Calculated properties

LDA predicts that TiVNi₂Si₃Ge (space group C2/m) (remark: doubtful: it includes the strain energy of another functional's geometry) has a formation energy of -0.44 eV/atom.
r2SCAN gives a Pb_Ge center (site 3 of 3) in CaGeO₃ wollastonite (site fraction 1/6) a substitution energy of 3.59 eV.
TM predicts that a V_Te× center (6-fold site) in TaTe₅ (space group Cmcm) (periodic cell with 36 atoms) has a density of states within about 0.4 eV of the Fermi level of 0.424 states/eV per atom.
r2SCAN+rVV10 gives a C_N center in La₂PtN₂ (space group I4/mmm) (site fraction 1/10) a substitution energy of 3.05 eV.